Calculated properties

1. 4H-SiC, Mn at the Si position, 4H polytype, quasi-cubic (k) Si site, charge -2, 5 unpaired electrons: PBEsol (partly with r²SCAN force constants) + T-matrix (remark: not checked against measurements; the defect's scattering is probably a little low; a weak resonance can come from the cell's size; leaves out scattering by the defect's spin or reorientation) resonant frequency of phonon–defect scattering 5.4 THz